Computed values

We ran vdW-DF-C09 on a neutral Ag-on-Hf antisite defect (next to 4 Ag and 8 Hf) in Hf2AgCd (P4mm, #99) (biaxial ε∥ = -1.5% on (001), 32 atoms/cell) and found that its density of states within about 0.4 eV of the Fermi level is 0.513 states/eV per atom.
We ran GFN1-xTB (tight binding) on a neutral S-site vacancy (site 6 of 8) in TiMo2PtS8 (P3m1, #156) (simulation box of 36 atoms) (remark: doubtful: it relaxed to a cell whose proportions differ from the given one's by over 8%) and found that its density of states within about 0.4 eV of the Fermi level is 0.579 states/eV per atom.
We ran DFT-PBEsol on La substituting for Ba in BaAu5 (P6/mmm) (1 in 6) (remark: doubtful) and found that its density of states within about 0.4 eV of the Fermi level is 0.389 states/eV per atom.
We ran DFT (LDA) on MoSTe (P3m1, #156) and found that its density of states within about 0.4 eV of the Fermi level is 0.127 states/eV per atom.
We ran DFT-PBEsol on LaWB4 (Cmmm, #65) and found that its density of states within about 0.4 eV of the Fermi level is 0.148 states/eV per atom.
When In2TeSe (P4/mmm, #123) is calculated with DFT (r2SCAN), the density of states within about 0.4 eV of the Fermi level is 0.378 states/eV per atom and the energy of mixing from InTe and InSe in the Fm-3m structure is 25.11 meV/atom.
We ran WC on VCoSi (Pnma) and found that its density of states within about 0.4 eV of the Fermi level is 0.742 states/eV per atom.
We ran DFT-PBE on Mo substituting for Nb (site 2 of 2) in NbSiC2 (P3m1) (1 in 8) and found that its density of states within about 0.4 eV of the Fermi level is 0.324 states/eV per atom.
We ran optB88-vdW on Ca at the Sr position in SrAg2Ga (R-3m, #166) (25% Ca doping) and found that its density of states within about 0.4 eV of the Fermi level is 0.475 states/eV per atom.
When Ti3CoPd2Ge3 (Amm2, #38) is calculated with revTPSS, the density of states within about 0.4 eV of the Fermi level is 0.724 states/eV per atom.
When FePt4Co2Ni (P-4m2) is calculated with DFT (LDA), the density of states within about 0.4 eV of the Fermi level is 1.173 states/eV per atom, the spin polarisation near the Fermi level is -40.68 % and the largest spin moment on one atom is 2.843 μB.
When Zr3VC4 (Pm-3m) is calculated with optB88-vdW, the density of states within about 0.4 eV of the Fermi level is 0.399 states/eV per atom.
When HfZrN2 (P-6m2, #187) is calculated with DFT-PBE (remark: doubtful: the average over energy may be far from the value at the Fermi level itself, and can even change the other way), the density of states within about 0.4 eV of the Fermi level is 0.257 states/eV per atom.
When a neutral Mo-site vacancy (site 1 of 2) in Ta2Mo2AsP3 (Cm, #8) (simulation box of 24 atoms) is calculated with DFT-PBEsol, the density of states within about 0.4 eV of the Fermi level is 0.336 states/eV per atom.
We ran DFT-PBE on WMoGe2Si2 (P4mm, #99) and found that its density of states within about 0.4 eV of the Fermi level is 0.204 states/eV per atom.
When TiNbCo3Al3 (R-3m) is calculated with DFT-PBEsol, the density of states within about 0.4 eV of the Fermi level is 0.745 states/eV per atom.
When Fe4Pt5Ni7 (Cmm2, #35) is calculated with WC, the density of states within about 0.4 eV of the Fermi level is 0.939 states/eV per atom, the spin polarisation near the Fermi level is -45.76 % and the largest spin moment on one atom is 3.026 μB.
We ran DFT (r2SCAN) on the MnP-type PtSi (0 1 0) surface (slab thickness = 5.4 Å) and found that its density of states within about 0.4 eV of the Fermi level is 0.393 states/eV per atom.
When neutral H in an interstitial position in Ge5C (I-4m2, #119) (simulation box of 30 atoms) is calculated with PW91, the density of states within about 0.4 eV of the Fermi level is 0.173 states/eV per atom.
We ran WC on Sn at the Ga position in InGaBi2 (P-4m2, #115) (25% Sn doping) and found that its density of states within about 0.4 eV of the Fermi level is 0.319 states/eV per atom.
When an ultrathin sheet of HfSn3Te2S6 is calculated with optB88-vdW, the density of states within about 0.4 eV of the Fermi level is 0.164 states/eV per atom.
We ran DFT-PBEsol on a neutral P-site vacancy in BaRu2P2 (I4/mmm, #139) (simulation box of 25 atoms) and found that its density of states within about 0.4 eV of the Fermi level is 0.551 states/eV per atom.
When SrZrNi4P4 (C2/m, #12) is calculated with DFT-PBE, the density of states within about 0.4 eV of the Fermi level is 0.363 states/eV per atom.
We ran DFT-PBEsol on TiNbRu2 (P4/mmm, #123) (remark: doubtful) and found that its density of states within about 0.4 eV of the Fermi level is 0.817 states/eV per atom.